Computed values

We ran r2SCAN-L on tetragonal GaNi2Fe4Ge in P-4m2 and found that its magnetization M is 1.27 μB/atom.
We ran r²SCAN on tetragonal AlMn3Ta2 in P4/mmm (under biaxial strain of -3.6% in the (110) plane, other dimensions fixed) and found that its magnetization M is 0.56 μB/atom.
We ran LDA on L21 Fe2MnSi (under biaxial strain of +1.5% in the (001) plane) and found that its magnetization M is 0.75 μB/atom. In the lab, unstrained Fe2MnSi (L2_1, Fm-3m) shows a saturation moment per atom of 0.44 μB.
We ran PBEsol on Mo2VTe4 in P-1 (on the lattice of Ti2VTe4) and found that its magnetization M is 0.00 μB/atom.
We ran rev-vdW-DF2 on trigonal V2ZrHfN4 in P3m1 and found that its magnetization M is 0.10 μB/atom.
We ran rVV10+SOC on tetragonal NdOI in P4/nmm (constrained to the NdOAt lattice) and found that its magnetization M is 0.99 μB/atom.
We ran BEEF-vdW on triclinic C12H12Br2Cl2CuN2 in P-1 (under biaxial strain of +3% in the (001) plane) and found that its magnetization M is 0.03 μB/atom.
We ran OFR2 on tetragonal AlPt12Mo3 in P4/mmm (constrained to the Cr3Pt12Al lattice) and found that its magnetization M is 0.29 μB/atom.
We ran PBEsol on trigonal Pt2RhFe5 in P3m1 and found that its magnetization M is 1.78 μB/atom.
When tetragonal Ni9CoMn2 in P4/mmm is calculated with AM05+SOC, the magnetization M is 1.16 μB/atom.
We ran PBEsol on rhombohedral Fe2WV2 in R-3m and found that its magnetization M is 0.55 μB/atom.
When Hf3Co8Cu in R3m is calculated with optB88-vdW, the magnetization M is 0.42 μB/atom.
When Mg6FeCoC8 in P-1 is calculated with r²SCAN, the magnetization M is 0.09 μB/atom.
When tetragonal GaAlMn2N in P4/mmm is calculated with PBEsol, the magnetization M is 0.92 μB/atom.
When trigonal IrNa2F6 in P-31m (at 15 gigapascals) is calculated with HSE06, the magnetization M is 0.11 μB/atom.
When tetragonal Sn5AgCo4 in P4/mmm is calculated with LDA, the magnetization M is 0.17 μB/atom.